Calculated properties

Crystal & Space group & Case & Method & Remark & Result \\
\hline
unfunctionalized hexagonal La2O3(0001) & - & ligand transfer O* + Hhfac → O-H* + hfac*, which hands hfac to a top La atom (originally bonded to 6 O), lateral cell area of 1.20 nm² & ωB97M-V//r²SCAN+rVV10 & not checked against measurements & ΔE from the separated reactants to the product -2.39 eV \\
InAlP2 (P-4m2) with C on 6.25% of the Al sites (6.8×10²⁰ cm⁻³) & - & ordered alloy, periodic array of neutral dopants, at the undoped r2SCAN lattice, site symmetry m, no spin-orbit coupling & LAK on r²SCAN geometries & not checked against measurements; another form is close in energy, and other methods may prefer it & computed average majority-spin C p-level energy in the gap above the valence-band edge 0.41 eV; computed lower edge of the majority-spin C p in-gap level relative to the valence band maximum 0.35 eV; computed highest energy of the majority-spin C p-like gap state above the top of the valence band 0.49 eV; filling fraction of the majority-spin C p impurity level within the gap 100 %; C character of the majority-spin C p level in the band gap 31 % \\
the aqueous cleavage of the Ge-Ge bond of GeH2(OH)-GeH3 (a cluster model of germanium) by HF2⁻ with NH4⁺ & - & 3 further explicit waters, etchant at 1 mol/L, its parts already together, direct path with no adduct & PBE0-D3(BJ)/SMD//B3LYP-D4 & this method missed its lab check; ωB97M-V's barriers for Ge and SiGe are far above those from measured etch rates & largest free energy barrier at 25 °C measured from the reactants or any preceding minimum 130.9 kJ/mol; log10(k_Eyring/s⁻¹) per bond at 25 °C with 1 mol/L pre-associated etchant -10.1 \\
H2O on Cl/Mo(110) at an Cl precoverage of 5.3 atoms/nm² & - & simulation cell of 1.12 nm² in the surface plane & rev-vdW-DF2 & - & net atoms-in-molecules (AIM) charge of the adsorbate 0.02 e; ΔΦ (after minus before adsorption) -0.25 eV; largest harmonic frequency of the adsorbed species 3527 cm-1 \\
quartz (SiO2) & P3_221 & Cu_i-Ga_Si, charge +1, spin 1/2, about C1 symmetry, nucleus: Ga with 4 O at 1.74 to 1.91 Å, part of the defect, 2.8 Å from the atom with the most spin & PBEsol on HSE06 geometries & the sign means little, as η is near 1 & CQ(⁶⁹Ga) 47.1 MHz \\
gas-phase ligand exchange Ni(Me-amd)2 + SiH2Cl2 → Ni(Me-amd)Cl + SiH2ClN(C(CH3)(NCH3))(CH3) & - & Me-amd: N,N'-dimethylacetamidinate & PBE0-D3(BJ)//ωB97X-D3(BJ) & not checked against measurements; the saddle lies below the separated products; spin-contaminated; part of the path wasn't followed, so the barrier may be higher & activation enthalpy ΔH‡ at 298 K relative to separated reactants (singlet pathway) -31.8 kJ/mol \\
bilayer of MoSiGeN4 (N-Si-N-Mo-N-Ge-N from the bottom) on WSi2N4 sliding from AbBcBbA BcCaCcB to AbBcBbA CaAbAaC stacking & - & site order bottom to top, uppercase = anion, coherently strained layers & r²SCAN+rVV10 & not checked against measurements & lattice constant a 2.917 Å; biaxial lattice strain on WSi2N4 0.76 %; biaxial strain of the MoSiGeN4 (N-Si-N-Mo-N-Ge-N from the bottom) layer -0.85 %; magnitude of the electrostatic potential difference between the vacua on either side of a lone MoSiGeN4 layer on this lattice 0.576 V; change in electrostatic potential difference across the slab (vacuum above minus vacuum below) -291.5 mV; 2D ferroelectric polarization (half the magnitude of the out-of-plane dipole change per area on switching) 1.290 pC/m \\
a-Ga-Zn-O (cation ratio Ga:Zn = 1:2) & - & Zn atom (bonded to 4 O; 2.44 Å from the defect) at an O vacancy holding two H (charge +2; as one H on metal and a hydroxyl; the missing O was bonded to 1 Ga and 3 Zn; nearest metals Ga at 1.7 Å, Zn at 2.1 Å, Zn at 2.3 Å, Zn at 2.9 Å and Ga at 3.4 Å) & LAK on r²SCAN geometries & such values missed their lab check; a learned potential made the glass; the sign means little, as η is near 1 & C_Q (e²qQ/h) of ⁶⁷Zn 20.4 MHz \\
vacuum-separated HfO2 (111) slab containing 6 cation planes and constructed from the non-centrosymmetric orthorhombic structure (space group Pca2_1) & - & c as the polar axis, (1×2) cell, adsorbates: 2 OH⁻ (positive face) and 2 H⁺ (negative face), defects per 90 Å² cell: 2 Y_Hf and 1 V_O, dopant site: outermost cation layer at the negative polar face & r²SCAN+rVV10 & not checked against measurements; sensitive to the arrangement of H & change in vacuum-level offset upon doping (positive-polarization face minus negative-polarization face) 0.47 eV \\
amorphous In-Ga-Zn oxide (In:Ga:Zn = 1:4:1) & - & O atom (bonded to 1 In and 2 Ga at 1.85 to 2.20 Å), defect-free, quenched sample 3 & HSE06 on r²SCAN geometries & such values missed their lab check; a learned potential made the glass & ¹⁷O C_Q 5.73 MHz \\
wet-etch step in which aqueous H2PO4⁻ breaks the W-O bond of the WO3 cluster model WO2(OH)-OWO2OH & - & 3 additional explicit water molecules, 1 M etchant, pathway in which the metal first binds the incoming group & ωB97M-V/C-PCM//B3LYP-D4 & this method missed its lab check; includes the metal's uptake of water; the metal may hold too few waters; forms with a further bridge, which can be much lower, were left out & G_rel of the reactant complex (RC) at 25 °C, with the infinitely separated reactants set to zero -106.9 kJ/mol; Gibbs free energy change at 25 °C from the separated reactants to transition state 1 (W-O bond-forming step) -89.3 kJ/mol; ΔG(INT1) at 25 °C relative to separated reactants (scissile bond intact, incoming non-water ligand coordinated to the metal) -118.4 kJ/mol; Gibbs free energy of TS2 (W–O bond formation) relative to the separated reactants at 25 °C -100.7 kJ/mol; relative Gibbs energy ΔG of INT2 (bond uncleaved, incoming non-water group bound to the metal, 25 °C, separated reactants as zero) -118.0 kJ/mol; G(TS3, W-O breaking) − ΣG(isolated reactants) at 25 °C -86.8 kJ/mol \\
H-terminated Ge(100)-(2×1) (one H per dimer atom) & - & Si atom (in Cl3Si; bonded to 3 Cl, and to Ge of the surface) of the adsorbed product of the step Ge-H* + SiCl4 → Ge-SiCl3* + HCl, adsorbate coverage of 0.78 per nm² & r²SCAN ΔSCF on r²SCAN+rVV10 geometries & not checked against measurements; the product may have lower forms & Si 2p3/2 binding energy shift relative to Si bonded to 4 Cl in gas-phase SiCl4 -3.24 eV; Si 2p3/2 CLS in the initial-state approximation, relative to Si bonded to 4 Cl in an isolated SiCl4 molecule -1.06 eV; final-state contribution to the Si 2p3/2 core-level shift relative to Si bonded to 4 Cl in gas-phase SiCl4 -2.18 eV \\
Al4Sb3As & P-43m & Ca_Al, ordered phase of the alloy & G₀W₀@r²SCAN + r²SCAN+rVV10 relaxation energies & not converged with the cell's size; spin-orbit coupling matters here, and is left out; not checked against measurements & charge-state transition level (0/1-) referenced to the VBM 0.24 eV \\
hydroxylated m-HfO2(-111) with terminal and bridging OH coverages of 2.3 and 2.3 nm⁻² & - & Si atom (in I3Si; bonded to 3 I, and to O of the surface) of reacted SiI4 (split into I3Si (on Hf and O) and I (on Hf)), adsorbate coverage of 0.76 per nm² & HSE06 ΔSCF on r²SCAN+rVV10 geometries & not checked against measurements; other products may be lower & Si 2p3/2 binding energy shift relative to Si bonded to 4 I in gas-phase SiI4 -0.97 eV \\
In segregated at the Σ5 (310)[001] symmetric tilt grain boundary in fcc Ir & - & areal solute density 1/0.94 nm⁻² & r2SCAN meta-GGA & only its sign was checked against measurements & Δ(2γ_int) per solute atom in the Rice-Wang model, solute in the as-cleaved position (negative = embrittling) -0.95 eV; solute-induced change in work of separation, without solute migration to a more stable surface site -0.16 J/m^2 \\
a-In-Ga-O (cation ratio In:Ga = 1:1) & - & O atom (bonded to 1 In and 2 Ga at 1.81 to 2.14 Å), sample 6, generated by quenching, no defect introduced & HSE06 on r²SCAN geometries & such values missed their lab check; a learned potential made the glass; the sign means little, as η is near 1 & ¹⁷O C_Q 4.84 MHz \\
interstitial H atom near the interface of an Al2O3 layer on Ge(001) & - & 0.5 Å into the amorphous Al2O3 from interface 2, the lower (001) face of Ge against Al2O3, bonded to 1 O at charge +1, bonded to 1 O at charge -1 & HSE06 hybrid DFT & one site in one model & total spin moment in charge state 0 1 μB; shortest bond length of the H atom, to Ge, charge state 0 1.512 Å; IAO partial charge on H (charge state 0) -0.04 e; maximum Hirshfeld spin moment on a single atom (Ge), charge state 0 0.42 μB \\
process e⁻ + V(NCO)4 → V(NCO)3⁻ + NCO (DEA, gas phase) & - & - & ωB97M-V//ωB97X-D3(BJ) & not checked against measurements; far from the other functionals & thermochemical reaction threshold ΔE(0 K) -0.07 eV \\
aqueous cleavage of the Hf-O bond of Hf(OH)3-OY(OH)2(H2O) (a cluster model of doped or mixed HfO2) by acid hydrolysis with H3O⁺ & - & with 3 extra water molecules treated explicitly, 1 mol L⁻¹ etchant, via hydrolysis & ωB97M-V/C-PCM//B3LYP-D4 & this method missed its lab check; includes the metal's uptake of water; the metal may hold too few waters; forms with a further bridge, which can be much lower, were left out & G_rel of the reactant complex (RC) at 25 °C, with the infinitely separated reactants set to zero -199.6 kJ/mol \\
Ta diffusion along the (10-12)[1-210] symmetric tilt grain boundary in hcp Ru & - & - & r2SCAN meta-GGA & this method missed its lab check & segregation energy, E_seg, with respect to the most stable bulk site in Ru (negative for attraction) -0.51 eV \\
amorphous In-Zn oxide (In:Zn = 1:1) & - & Zn atom (bonded to 4 O; 3.74 Å from the defect) at an O vacancy (charge +2; the missing O was bonded to 1 In and 2 Zn; nearest metals Zn at 2.0 Å, In at 2.1 Å, Zn at 2.4 Å, Zn at 3.4 Å and Zn at 3.4 Å) & HSE06 on r²SCAN geometries & such values missed their lab check; a learned potential made the glass; includes a lasting rearrangement of the glass & C_Q (e²qQ/h) of ⁶⁷Zn 24.4 MHz \\
bare GaN(10-10) & - & F atom (bonded to Si; one of 2 alike) of intact adsorbed SiF4, coverage 1.01 per nm² & HSE06 ΔSCF on r²SCAN+rVV10 geometries & not checked against measurements; partly dissociated, with a bond stretched by over 18% & F 1s core-level shift (CLS) from the line of F bound to Si in gas-phase SiF4 -3.14 eV \\
tetragonal BaTiO3 & P4mm & interstitial Ag & DD-RSH-CAM & the perfect host is probably unstable at 0 K; a lower state may be missing; this method missed its lab check on levels & emission linewidth at room temperature for hole capture by the +1 charge state 0.66 eV \\
neodymium-doped wurtzite AlN (4.17% of cation sites) & - & fully relaxed Al46Nd2N48 supercell, one special quasi-random structure & HSE06 on r²SCAN+rVV10 geometries & this method missed its lab check; 4f levels left out & computed bandgap energy (counting any defect levels) 5.11 eV \\